DFT results

Calculations on the (11-20) surface of Nb2Mo3 [R-3m] (9.0 Å film) with HSE yield a calculated bandgap energy of 0.00 eV. Calculations on Sc incorporated on the Pt sublattice in L12 VPt3 (1 in 24) with r²SCAN (remark: doubtful: it includes the strain energy of another functional's geometry) yield an energy of substitution of -1.39 eV.